Q: What does r²SCAN give for CaCu₂Si in Pnma?
A: The enthalpy of formation is -0.3 eV atom⁻¹.

Task: estimate the r²SCAN result for Gd3YO6 in Ia-3.
Answer: enthalpy of formation -3.8 eV atom⁻¹

Task: estimate the r²SCAN result for Mn4RuAl5 in P4/m.
Answer: enthalpy of formation -0.4 eV atom⁻¹

Task: estimate the r²SCAN result for orthorhombic Cu₈SiS₆.
Answer: enthalpy of formation -0.3 eV atom⁻¹

In experiments on Pd4S (P-421c), the formation enthalpy is -67 kJ/mol (298 K).
Task: estimate the r²SCAN result for Pd₄S in P4̄2₁c.
Answer: enthalpy of formation -0.2 eV atom⁻¹

Q: What does r2SCAN+rVV10 give for CsAlS₂ in C2/c?
A: The enthalpy of formation is -1.6 eV atom⁻¹.

Q: What does r²SCAN give for La₃GaSe₆ in Cmc2₁?
A: The enthalpy of formation is -1.9 eV atom⁻¹.

Task: estimate the r²SCAN result for Y₂Pt₃Ga₅ in Cmc2₁.
Answer: enthalpy of formation -1.0 eV atom⁻¹

Task: estimate the r²SCAN result for BaP2 in P21/c.
Answer: enthalpy of formation -1.0 eV atom⁻¹

Task: estimate the r²SCAN result for ScIn₃S₆ in I4₁/amd.
Answer: enthalpy of formation -1.1 eV atom⁻¹

Task: estimate the HSE06 result for Al2SbP in P-4m2.
Answer: enthalpy of formation -0.4 eV atom⁻¹

Q: What does r²SCAN give for Ti₆C₂O in C2/m?
A: The enthalpy of formation is -1.1 eV atom⁻¹.